First-principles data

Task: estimate the HSE06 result for the (001) surface of AgInSn3 [C2/m] (11.6 Å film).
Answer: WF 4.0 eV

Q: What does rev-vdW-DF2 give for a neutral vacant Pd site in Pd3Te8 [R-3] (33-atom host supercell, Pd-rich regime) (remark: doubtful: it includes the strain energy of another functional's geometry)?
A: The defect formation energy is 1.2 eV.

Q: What does vdW-DF3-opt1 give for BaPtIn3 [P4/nmm] (remark: doubtful)?
A: The D(E) averaged from about 0.2 eV below to about 0.2 eV above E_F is 0.610 states/eV per atom.

Q: What does r2SCAN give for the (10-10) surface of V2W [P63/mmc] (12.7 Å film)?
A: The computed energy band gap is 0.0 eV.

Task: estimate the HSE06 result for substitutional Ca on the Sr site in SrNi2Si2N [I4/mmm] (on 1 of 5 sublattice sites).
Answer: substitution energy -0.1 eV

Task: estimate the PBEsol result for the (101) face of FeAuZn [P4/nmm] (t_film = 11.3 Å) (remark: doubtful).
Answer: spin polarisation of the electronic states near the Fermi level -23.56 %

Q: What does LDA give for a two-dimensional (2D) nanosheet of ZrSnS4 [C2/c] (N = 2 layers)?
A: The E_vac − E_VBM is 6.9 eV.

Q: What does r2SCAN give for the (11-20) face of PdZnF6 [R-3] (t_film = 5.0 Å)?
A: The electron affinity is 7.2 eV.

Q: What does PBEsol give for Mn8GaGe3 [Amm2]?
A: The formation energy per atom is 0.0 eV atom⁻¹.

Task: estimate the HSE06 result for the (10-11) face of Ba4Zn2In [R-3m] (t_film = 14.6 Å) (remark: doubtful: it includes the strain energy of another functional's geometry).
Answer: γ_surf 0.4 J/m2

Task: estimate the PBEsol result for the (100) face of ordered GaP0.6As0.4 [C2] (t_film = 13.1 Å).
Answer: electron affinity 4.0 eV

Task: estimate the LDA result for V7Co [I4/mmm].
Answer: D(E) averaged from about 0.2 eV below to about 0.2 eV above E_F 0.916 states/eV per atom

Q: What does HISS give for GdAuSn [P63mc]?
A: The computed energy band gap is 0.0 eV.

Task: estimate the r2SCAN+SOC result for neutral Zn on the Rh site in La2Rh3Zn [R-3m] (pure-element reservoirs, 24-atom supercell).
Answer: defect formation energy 0.8 eV

Q: What does PBEsol give for the (100) face of LaIr2GeP [P4/nmm] (t_film = 4.1 Å)?
A: The WF is 3.9 eV.

Q: What does r2SCAN-L give for Pt7Ag5 [P2/m]?
A: The D(E) averaged from about 0.4 eV below to about 0.4 eV above E_F is 0.838 states/eV per atom.

Task: estimate the HSE06 result for a neutral Li interstitial in Sr3FeN3 [P63/m] (28-atom cell, from the pure elements) (remark: doubtful: it includes the strain energy of another functional's geometry).
Answer: defect formation energy 0.9 eV

Q: What does PBEsol give for cubic FeHfF6?
A: The D(E) averaged from about 0.4 eV below to about 0.4 eV above E_F is 0.510 states/eV per atom, the spin polarisation of the electronic states near the Fermi level is -100 % and the maximum local spin moment is 3.431 μ_B.

Task: estimate the r2SCAN+D3(BJ) result for Zr3NbTe8 [R-3m].
Answer: formation energy per atom -0.9 eV atom⁻¹

Task: estimate the r2SCAN+SOC result for the (001) surface of Sc8Ta [I4/mmm] (9.0 Å film).
Answer: D(E) averaged from about 0.2 eV below to about 0.2 eV above E_F 1.487 states/eV per atom

Q: What does PET-OMat-S (machine-learned potential) give for substitutional Sr on the Rh site in Ti2Rh [I4/mmm] (on 1 of 9 sublattice sites)?
A: The substitution energy is 5.6 eV.

Task: estimate the BEEF-vdW result for the (001) face of MgFeF4 [C2/c] (t_film = 3.6 Å).
Answer: maximum local spin moment 3.650 μ_B

Task: estimate the HSE06 result for substitutional Sn on the Ru site in Ba2LaRuO6 [R-3] (on 1 of 4 sublattice sites) (remark: not the ground state).
Answer: computed width of the largest electronic gap close to E_F 1.863 eV, computed E_LUMO − E_HOMO 0.000 eV, total spin magnetic moment of the cell 8 μ_B and maximum local spin moment 1.699 μ_B

Q: What does r2SCAN+D3(BJ)-ATM give for a neutral Sr vacancy (16-fold site) in Li4Sr3Si2N6 [C2/m] (45-atom cell, from the pure elements)?
A: The defect formation energy is 4.4 eV.

Task: estimate the HSE06 result for SrZnOTe [P21].
Answer: lattice constant a 4.265 angstrom, cell parameter along the b axis 6.420 angstrom and cell length c 7.291 angstrom

Q: What does PBEsol give for the (110) face of CoPtNi3Al3 [P4mm] (t_film = 4.0 Å)?
A: The γ_surf is 2.0 J/m2.

Task: estimate the r2SCAN result for Ru4NiAl4Ge [Cm].
Answer: ρ_calc 8.229 g cm⁻³, avg. NN distance r_NN 2.514 angstrom, lattice constant a 12.57 angstrom, cell parameter along the b axis 4.193 angstrom, cell length c 5.120 angstrom and ∠(a, c) of the conventional cell 105.9 degrees

Q: What does rev-vdW-DF2 give for substitutional Ag on the Mg site in MgCuIn4 [I4/mcm] (on 1 of 4 sublattice sites) (remark: doubtful)?
A: The D(E) averaged from about 0.4 eV below to about 0.4 eV above E_F is 0.329 states/eV per atom.

Task: estimate the r2SCAN result for the (11-20) surface of Y3C [R-3m] (8.9 Å film).
Answer: WF 2.9 eV

Q: What does r2SCAN give for Pt9Sn2Sb [P4/mmm]?
A: The D(E) averaged from about 0.4 eV below to about 0.4 eV above E_F is 0.424 states/eV per atom.

Q: What does r2SCAN give for neutral Hf on the Ti site in Hf2Ti3Rh [R-3m] (24 atoms/cell)?
A: The D(E) averaged from about 0.4 eV below to about 0.4 eV above E_F is 1.177 states/eV per atom.

Q: What does TPSSh give for Sb4SiSe4S4 [Imm2] (remark: doubtful: it includes the strain energy of another functional's geometry)?
A: The alloy formation enthalpy from the F-43m parent compounds Sb4SiSe8 and Sb4SiS8 is 3.923 meV/atom.